Computed values

* Hf0.5Zr0.5O2 (polar orthorhombic Pca2₁) doped with Al on 6.25% of the cation sublattice and charge-balanced by vacancies on 1.56% of O sites, stress-free cell, one SQS of composition Hf15Zr15Al2O63, uniform +P to -P reversal, polar ↔ spacer layers: LDA (remark: the same calculation in r2SCAN+rVV10 missed its lab check; real films switch at far lower fields) theoretical intrinsic coercivity from the steepest slope of the polarization-reversal path, forward 8.0 MV/cm, intrinsic coercive field from max. dE/dP along the path, backward switching 6.0 MV/cm
* Hf0.5Zr0.5O2 in the polar orthorhombic Pca2_1 phase, (001) film, -1% biaxial strain, Hf16Zr16O64 SQS cell, homogeneous polarization switching via Pbcm with O crossing the cation planes: r²SCAN+rVV10 (remark: this method missed its lab check; real films switch at far lower fields) theoretical intrinsic coercivity from the steepest slope of the polarization-reversal path, forward 16.0 MV/cm, intrinsic coercive field from max. dE/dP along the path, backward switching 16.0 MV/cm